Calculated properties

1. reactant complex of the gas-phase oxidative addition Ru(chd)(CO)2 + PH3 → RuH(PH2)(chd)(CO)2, singlet; chd: 1,3-cyclohexadiene: ωB97X-D3(BJ) P-H distance (bond that the reaction breaks) 1.41 Å, P-H Mayer bond order (bond that the reaction breaks) 0.93, Ru-P distance (bond that the reaction forms) 2.26 Å, Ru-P Mayer bond order (bond that the reaction forms) 0.85, Ru-H distance (bond that the reaction forms) 3.18 Å, Ru-H Mayer bond order (bond that the reaction forms) 0.00